Crystal & Symmetry & System & Functional & Result \\
\hline
rhombohedral AlLaO$_3$ & - & substitutional silicon impurity at the oxygen site & DD-RSH-CAM & distance from the Si atom to its nearest neighbour, O (charge +6) 1.59 Å; displacement of the Si atom from the lattice site (charge +6) 2.18 Å; distance from the Si atom to its nearest neighbour, O (charge +4) 1.79 Å; displacement of the Si atom from the lattice site (charge +4) 0.80 Å; distance from the Si atom to its nearest neighbour, O (charge +2) 1.72 Å; displacement of the Si atom from the lattice site (charge +2) 0.55 Å \\
β-Ga2O3 & C2/m & Si on O's site, on the 4i site with 3 Ga neighbours at a mean 1.87 Å & r²SCAN & distance from the Si atom to its nearest neighbour, O (charge +6) 1.75 Å; displacement of the Si atom from the lattice site (charge +6) 2.16 Å \\